Simulation summary

We ran B2GP-PLYP-D3(BJ)//ωB97X-D3(BJ) on gas-phase ReOBr fragmenting into ReO and atomic bromine (remark: not checked against measurements; a ground state's spin is unsure; lacks the spin-orbit correction) and found that its bond dissociation energy at 0 K is 4.22 eV.
When Ca substituting for Cd at the (111) coherent twin boundary in CdTe [F-43m] (twinned by rotation, not reflection, net charge 0) is calculated with PBEsol on r2SCAN geometries (remark: not checked against measurements), the segregation energy (on the site nearest the fault plane, negative if bound) is -0.022 eV and the segregation energy (on the lowest site near the fault, negative if bound) is -0.024 eV.
When full-Heusler ScNi2Sn (crystal structure from r2SCAN) is calculated with LAK + Boltzmann transport with a constant mean free path (remark: not checked against measurements), the transverse orbital magnetoresistance Δρ/ρ (averaged over three axes, with field times mean free path at 100 T nm) is 1.1 %, the transverse orbital magnetoresistance Δρ/ρ (averaged over three axes, with field times mean free path at 1000 T nm) is 30 %, the longitudinal orbital magnetoresistance Δρ/ρ (averaged over three axes, with field times mean free path at 100 T nm) is 0.72 % and the longitudinal orbital magnetoresistance Δρ/ρ (averaged over three axes, with field times mean free path at 1000 T nm) is 14 %.
We ran r2SCAN-D4//ωB97X-D3(BJ) on the reaction RhCl(PF3)(g) + e⁻ → Rh(PF3)⁺(g) + Cl(g) + 2e⁻ (remark: not checked against measurements; a ground state's spin is unsure) and found that its thermochemical threshold energy at 0 K is 11.16 eV.
When the aqueous cleavage of the Si-N bond of Si(NH2)3-N(SiH3)2 (a cluster model of silicon nitride) by water (helped by H2PO4⁻) (3 further explicit waters, etchant at 1 mol/L, associative path) is calculated with LC-ωPBE-D3(BJ)/SMD//B3LYP-D4 (remark: this method missed its lab check), the Gibbs energy of the fourth transition state relative to the separated reactants (Si-N breaks, 25 °C) is 18.3 kJ/mol and the Gibbs energy of the product complex relative to the separated reactants (25 °C) is -73.4 kJ/mol.
We ran r2SCAN+rVV10 on 1,2,4-triazole adsorbed on non-crystalline Al2O3 with 7.2 surface OH groups per square nanometer (lateral cell area: 1.11 nm²) (remark: not checked against measurements; includes a surface proton's move; one patch of a glass that a learned potential made; the slab has a lower form) and found that its molecular adsorption energy (negative if bound) is -1.59 eV.
When the dissociation of adsorbed CH3CH2CH3 into adsorbed CH3CH2CH2 and H on Mo/Si-terminated tetragonal MoSi2(110) is calculated with RPBE//rev-vdW-DF2, the energy of the transition state relative to the gas-phase reactant is 1.37 eV.
We ran r2SCAN on S on O's site in HfZrO4 [Pc] (polar orthorhombic phase, Hf and Zr in alternate (001) planes, charge 0, on the O site with 2 Hf at 2.04 to 2.14 Å and 1 Zr at 2.17 Å) and found that its Bader charge of Hf (mean over 2 atoms 2.4 Å from the defect's centre) is 2.55 e, its Bader charge of Zr (one atom 2.5 Å from the defect's centre) is 2.58 e, its Bader charge of O (one atom 2.6 Å from the defect's centre) is -1.34 e, its Bader charge of O (one atom 2.7 Å from the defect's centre) is -1.32 e, its Bader charge of O (mean over 3 atoms 2.8 Å from the defect's centre) is -1.32 e and its Bader charge of O (mean over 2 atoms 3.0 Å from the defect's centre) is -1.33 e.
We ran rev-vdW-DF2 on Br atom adsorbed on the Mo(111) surface and found that its shortest bond from adsorbate Br to surface Mo is 2.63 Å.
We ran CCSD(T)//ωB97X-D3(BJ) on gaseous TaO(OH)3 (name: trihydroxooxotantalum) (remark: not checked against measurements; the ion is at best metastable) and found that its adiabatic electron affinity is -0.21 eV and its anion vertical detachment energy is 1.16 eV.
We ran PBEsol ΔSCF on r2SCAN+rVV10 geometries on a surface Rh atom (bonded to 9 Rh, and to Si of the adsorbate; 0.1 Å above the adsorbate-free surface's top heavy atom) beside reacted SiMeCl3 (split into CH3Cl2Si (on Rh) and Cl (on Rh)) on clean Rh(111) (areal coverage of 1.01 per square nanometer) (remark: its lab check passed, but had no case like this; other products may be lower) and found that its core-level Rh 3d5/2 binding energy (from the Fermi level, calibrated to one measured line) is 307.11 eV and its core-level Rh 3d5/2 binding-energy shift (relative to the substrate's own line) is -0.11 eV.
We ran BEEF-vdW on rev-vdW-DF2 geometries on an ordered monolayer of the amine C18H39N (R-NH2 → RNH2*, R = octadecyl) on clean Co(0001) (molecules packed at 4.76 per nm², 1 to a cell) (remark: this kind of calculation missed its lab check; such changes were mostly too negative) and found that its change in work function on coating is -2.88 eV.
We ran r2SCAN+rVV10 on Si(110) with a full top-site H termination (one H per top Si atom) after adsorbing 4.8 HCl per nm² (lateral cell area of 1.25 nm²) (remark: a rebuilt layer, which a real surface needn't reach) and found that its mean Bader charge (added Cl bonded to 1 Si) is -0.77 e and its mean Cl-Si bond length (added Cl bonded to 1 Si) is 2.058 Å.
When polar orthorhombic (Pca21) ZrO2 with N on 3.12% of the anion sites and compensating vacancies on 1.56% of the O sites (monodomain (111) film under +2% biaxial epitaxial strain, Zr32O61N2 cell, long axis along 1, polarization (relative to fluorite) along 3) is calculated with r2SCAN+rVV10 (remark: not checked against measurements), the elastic constant C44 is 75 GPa, the elastic constant C55 is 66 GPa and the elastic constant C66 is 98 GPa.
When NiSi [Pnma] (MnP-type structure, axes b < a < c, in tension along [110], other stresses relaxed) is calculated with PBEsol (remark: the same calculation in r2SCAN missed its lab check; not well converged with the k-mesh, so an early peak may not be real), the ideal tensile strength (first peak of the true stress) is 19.6 GPa.
We ran PBEsol on Zr at the Cu position (Zr_{Cu}) in θ-CuAl2 [I4/mcm] (remark: not checked against measurements) and found that its relaxation volume is 18.8 Å³, its slope of the formation energy with tensile biaxial strain in the (001) plane is -11 meV/% and its slope of the formation energy with tensile strain under uniaxial stress along [100] is -4 meV/%.
When BaNi12B6 [R-3m] (crystal structure from r2SCAN) is calculated with HSE06, the ballistic conductance per area (across the (0001) plane) is 0.373 ×10¹⁵ S/m², the ballistic conductance per area (across the (10-10) plane) is 0.458 ×10¹⁵ S/m², the ballistic conductance per area (across the (11-20) plane) is 0.452 ×10¹⁵ S/m² and the ballistic conductance per area (across the (10-11) plane) is 0.411 ×10¹⁵ S/m².
When CH3C(CH)N_ads on copper (111) is calculated with rev-vdW-DF2, the shortest bond from adsorbate C to surface Cu is 1.98 Å, the shortest bond from adsorbate N to surface Cu is 1.92 Å, the C-H bond length within the adsorbate is 1.10 Å, the longest C-C bond length within the adsorbate is 1.51 Å and the C-N bond length within the adsorbate is 1.36 Å.
When the Si knock-on in SiC [P63mc] (4H polytype, PKA on one of the inequivalent sites with 4 C nearest neighbors, 192-atom supercell at 0 K, recoil along [-0.2 -0.8 1 0.35], 54° from the direction to a bonded neighbor, impact parameter 0.7 Å with the Si atom 4.3 Å ahead, single trajectory at a PKA energy of 67.5 eV) is calculated with HSE06 on r2SCAN geometries (remark: not checked against measurements), the potential energy over the perfect crystal's (at the trajectory's highest frame) is 55.89 eV.
We ran transition-state theory on HSE06-D3(BJ)//r2SCAN+rVV10 on the reaction [C2H3O2]* + RuCp2 → C5H5* + [C2H3O2]Ru(C5H5) (RuCp2 = bis(cyclopentadienyl)ruthenium) at a full inhibitor layer of acetic acid (bound by AcOH + OH* → C2H3O2* + H2O; 3.4 per nm²) on non-crystalline SiO2 with 4.1 surface OH groups per square nanometer (1.45 nm² slab cell, gas phase at 10 Pa) (remark: not checked against measurements; from a constrained structure, not a true saddle; one patch of a glass that a learned potential made; the separated products may be too high; the slab has a lower form; with estimated vibrations) and found that its log10 of the net rate per site in s⁻¹, ignoring competing reactions (150 °C) is -42.8, its log10 of the net rate per site in s⁻¹, ignoring competing reactions (250 °C) is -34.8 and its log10 of the net rate per site in s⁻¹, ignoring competing reactions (350 °C) is -29.3.
We ran ωB97X-D3(BJ) on gaseous W(C6H6) (name: (benzene)tungsten) (remark: a ground state's spin is unsure) and found that its zero-point energy is 2.762 eV.
When the F–vacancy complex (F_{N}–v_{Ga}) in hexagonal GaN (charge +2, spin 3/2, about Cs symmetry, nucleus: N with 4 Ga at 1.94 to 1.96 Å, 2.98 Å from the atom with the most spin, mean of 2 alike) is calculated with DD-PBE0 on HSE06 geometries (remark: a state with opposed spins is lower; the ground state is unsure), the isotropic ¹⁴N hyperfine coupling a is 1.54 MHz, the axial ¹⁴N hyperfine coupling b (A∥ = a + 2b) is 0.88 MHz, the quadrupole coupling eQVzz/h of ¹⁴N is 0.16 MHz and the net spin on the atom (in its Voronoi cell) is 0.047 electrons.
When Cr at the Al position (Cr_{Al}) in wurtzite AlN [P63mc] is calculated with HSE06 (remark: less sure for a partly filled d or f shell; the host's gap may be too narrow; this method missed its lab check), the transition level above valence band (+1/0) is 2.49 eV, the transition level below conduction band (+1/0) is 3.11 eV, the transition level above valence band (0/-1) is 3.57 eV, the transition level below conduction band (0/-1) is 2.02 eV, the transition level above valence band (-1/-2) is 5.09 eV and the transition level below conduction band (-1/-2) is 0.51 eV.
We ran r2SCAN on an O atom (bonded to 4 Zn; 3.78 Å from the defect) at interstitial H (charge +1; as a hydroxyl; nearest metals In at 2.6 Å, In at 2.7 Å, Zn at 3.0 Å, Zn at 3.6 Å and Zn at 3.8 Å) in reduced-density amorphous InGaZnO4 (ρ = 4.75 g cm⁻³) (remark: not checked against measurements; a learned potential made the glass; without the cell's charged background, about 0.2 eV higher per unit of positive charge; with the core hole its sign may differ) and found that its initial-state O 1s binding-energy shift (relative to its element's mean in the defect-free film) is -0.40 eV and its initial-state O 1s binding-energy shift (relative to the same atom without the defect) is -0.01 eV.
When gaseous WH2F (name: fluorodihydridotungsten) is calculated with ωB97M-V//ωB97X-D3(BJ), the W 5d share of the orbital emptied by vertical ionization is 83 %, the F 2p share of the orbital emptied by vertical ionization is 9 %, the share of the orbital emptied by vertical ionization that lies outside the free atoms' occupied shells is 5 % and the root-mean-square radius of the orbital emptied by vertical ionization is 1.3 Å.
When the reaction Hf* + 4 F* + HI(g) → HfF3I(g) + HF(g) at the added Hf atom (originally bonded to 6 F) on HfF4(100) with an extra HfF4 formula unit (lateral cell area of 1.52 nm²) is calculated with HSE06-D3(BJ)//r2SCAN+rVV10 (remark: r2SCAN+rVV10 missed its lab check on which materials etch), the overall reaction energy per atom removed is 1.91 eV.
We ran PW6B95-D3(BJ)//ωB97X-D3(BJ) on the gas-phase ligand exchange SiH3N(CH3)2 + SiH2I2 → SiH3I + SiH2IN(CH3)2 (remark: not checked against measurements) and found that its activation enthalpy at 298 K (from separated reactants, singlet path) is 42.1 kJ/mol.
We ran B2GP-PLYP-D3(BJ)//ωB97X-D3(BJ) on the gas-phase ion-pair formation e⁻ + MoBr(CO)2 → MoBr(CO)⁻ + CO⁺ + e⁻ (remark: not checked against measurements; a ground state's spin is unsure) and found that its thermochemical threshold energy at 0 K is 14.09 eV.
We ran HSE06-D3(BJ)//r2SCAN+rVV10 on the reaction O-H* + Hf(NO3)4 → O-Hf(NO3)3* + HNO3 on non-crystalline Ta2O5 with 4.7 surface OH groups per square nanometer (lateral cell area: 1.27 nm²) (remark: r2SCAN+rVV10 missed its lab check on barriers; one patch of a glass that a learned potential made; the saddle may be that of another motion; the slab has a lower form) and found that its activation barrier (from the adsorbed state) is 1.33 eV and its transition-state energy (relative to the separated reactants) is -1.16 eV.
When P substitution for Ti at the (113) TB of C54 TiSi2 (1 solute atom per 0.72 nm², axes chosen with a < b < c) is calculated with r2SCAN (remark: not checked against measurements; the fracture surfaces are metastable), the Rice-Wang change in the work of separation per solute atom (negative if embrittling) (solute left where the cleavage finds it) is -0.95 eV, the change in the work of separation per area (solute left where the cleavage finds it) is -0.21 J/m² and the free-surface segregation energy from a substitutional site in bulk TiSi2 (negative if bound) (solute left where the cleavage finds it) is -3.42 eV.
When the reaction Al(C2H5)2* + TaF5* → Al(C2H5)2F* + TaF4* on Al-terminated Al3Ta(110) is calculated with optB88-vdW//rev-vdW-DF2 (remark: the same calculation in rev-vdW-DF2 missed its lab check), the activation barrier from the separately adsorbed reactants is 0.00 eV.
When Ge-doped m-ZrO2 (P21/c), 9.38 cat% Ge (no applied stress, one SQS realization with cell contents Zr29Ge3O64) is calculated with LDA (remark: not checked against measurements; the polar phase is strongly distorted), the energy relative to the polar Pca21 phase is -28.0 meV per formula unit.